{"compound": "amorphous InGaZnO4 (cooled at 270 K/ps)", "system": "O atom (neighbours Ga at 1.82 Å (which has 3 O), Ga at 1.89 Å (4 O), In at 2.11 Å (6 O); 2.33 Å from the defect) at an O vacancy (charge +1; the missing O was bonded to 1 In, 1 Ga and 2 Zn; nearest metals Ga at 1.8 Å, Zn at 2.1 Å, In at 2.3 Å, Zn at 2.7 Å and Ga at 3.5 Å)", "method": "LAK on r2SCAN geometries", "remark": "not checked against measurements; a learned potential made the glass; it may ionize in a larger cell; this form is never the stable one in HSE06", "isotropic ¹⁷O hyperfine coupling [MHz]": -64.4, "principal ¹⁷O hyperfine value (smallest in size) [MHz]": -57.5, "principal ¹⁷O hyperfine value (middle in size) [MHz]": -57.7, "principal ¹⁷O hyperfine value (largest in size) [MHz]": -77.9}